DFT results

Mn2 S1 Se1 (#21), +3.38% shear strain between [001] and [100]
functional: TPSS
net moment: 0.0 μB per atom

Fe2 Mn1 Ni3 (#10), -0.75% biaxial strain in the (001) plane
functional: GGA-PBEsol
net moment: 1.4 μB per atom

CaCu5-type LaNi5 (P6/mmm), at 8 GPa
functional: LDA
remark: doubtful
net moment: 0.0 μB per atom

FePt2Ni9 (Cmmm), +4.5% biaxial strain in the (001) plane, other dimensions held
functional: GGA-PBE
net moment: 0.8 μB per atom

Fe3CoNi2B6 (Amm2)
functional: GGA-PBE
net moment: 0.2 μB per atom

MnSe (P63/mmc), on the lattice of NiSe
functional: GGA-PBEsol
net moment: 1.4 μB per atom

TiVO4 (Cmmm), on the lattice of TiNbO4
functional: GGA-PBE
net moment: 0.2 μB per atom

Cd1 Fe6 O8 (#87)
functional: PBE+U
net moment: 0.0 μB per atom

Cr1 Pb1 (#194)
functional: LDA
remark: not the ground state
net moment: 1.7 μB per atom

antiperovskite Co3InN
functional: GGA-PBE
net moment: 0.6 μB per atom

TlNiO3 (thallium nickelate) (#62)
functional: r²SCAN
net moment: 0.2 μB per atom

Fe3Si (Pm-3m)
functional: GGA-PBEsol
net moment: 1.5 μB per atom
experiment: Fe3Si (D0_3, Fm-3m): saturation moment per atom 1.15 μB (polycrystal, 300 K, MPMS magnetometry)

Co2 Ni1 Pt3 (#12), -1% biaxial strain in the (001) plane
functional: GGA-PBEsol
net moment: 0.9 μB per atom

As2 Fe1 Mn1 O6 (#8), +1% biaxial strain in the (001) plane, other dimensions held
functional: GGA-PBE
net moment: 0.8 μB per atom

TaVO4 (Cmmm), +1.6% biaxial strain in the (001) plane
functional: GGA-PBE
net moment: 0.3 μB per atom

Mn1 O1 Te1 Zn1 (#156)
functional: HSE
net moment: 1.3 μB per atom

ζ-dimanganese nitride (#60), +2.4% uniaxial strain along [001], other dimensions held
functional: GGA-PBE
net moment: 1.4 μB per atom

Fe1 Ta1 (#65)
functional: PBE+rVV10L
net moment: 0.0 μB per atom

Fe6 Ge6 Hf1 (#191), spins alternating (0001) planes
functional: GGA-PBE
net moment: 0.0 μB per atom

cubic perovskite potassium manganese trifluoride (#221)
functional: GGA-PBEsol
net moment: 0.0 μB per atom

Gd1 Hg1 Mg1 Pt1 (#216), at 1.5 GPa
functional: GGA-PBEsol
net moment: 1.8 μB per atom

Co1 Ni1 O4 (#166)
functional: PBE+D3(BJ)
net moment: 0.2 μB per atom

Os1 Ru1 (#65), on the lattice of RuFe
functional: GGA-PBE
net moment: 0.0 μB per atom

As1 Co1 Rh1 (#189)
functional: LDA
net moment: 0.4 μB per atom

Cu2 Ni1 Se3 (#187)
functional: GGA-PBEsol
remark: doubtful: the smearing may have much effect on the result
net moment: 0.0 μB per atom

Mn1 Pt1 S2 (#164)
functional: LDA
remark: not the ground state
net moment: 0.0 μB per atom

Nb3 Se4 Te4 V1 (#156), +1% biaxial strain in the (10-10) plane
functional: GGA-PBE
net moment: 0.1 μB per atom

BaMnAu2 (P4/mmm), +1% biaxial strain in the (110) plane, other dimensions held
functional: GGA-PBE
net moment: 1.1 μB per atom

WC-type vanadium monocarbide, +2% biaxial strain in the (0001) plane, other dimensions held
functional: GGA-PBE
net moment: 0.3 μB per atom

Co1 Fe3 Ni5 Pt3 (#47)
functional: r²SCAN
net moment: 1.4 μB per atom

Fe1 I3 O9 (#173)
functional: GGA-PBEsol
remark: not the ground state
net moment: 0.4 μB per atom

MnBi2Te4, sheet, +1% biaxial strain in its plane
functional: GGA-PBEsol
net moment: 0.7 μB per atom